We ran HSE06 hybrid DFT on the N<sub>As</sub>-Ga<sub>As</sub> complex in gallium arsenide (GaAs) (charge +1, spin 1/2, about C1 symmetry, nucleus: As with 4 Ga at 2.44 to 2.47 Å, 4.16 Å from the atom with the most spin) (remark: the isotropic part lacks core polarization; in a test radical the isotropic part was over 25% off the all-electron value) and found that its isotropic hyperfine coupling to arsenic-75 is 15.5 MHz and its axial component T of the As-75 hyperfine tensor (A∥ = a<sub>iso</sub> + 2T) is 17.6 MHz.